1. K3CuC4N4 in R3c: RS-DDH calculated largest energy gap near the Fermi level 7.711 eV, calculated HOMO-LUMO energy gap ΔE_HL 7.711 eV
2. CuBC4N4 (copper(I) tetracyanoborate) in P-43m, N-site Al, 1-in-16 replacement: DFT-HSE06 calculated largest energy gap near the Fermi level 2.522 eV, calculated HOMO-LUMO energy gap ΔE_HL 2.522 eV, total spin moment m_s of the cell 2 Bohr magnetons, highest spin moment of any atom 0.767 Bohr magnetons
3. sinoite (disilicon dinitride oxide), Si-site Co, 1-in-16 replacement: DFT-r2SCAN calculated largest energy gap near the Fermi level 3.211 eV, calculated HOMO-LUMO energy gap ΔE_HL 0.897 eV
4. PtTeCl2 in P21/m, O substituting for Cl (1-fold site), 1 in 16: DD-RSH-CAM (remark: doubtful) calculated largest energy gap near the Fermi level 1.208 eV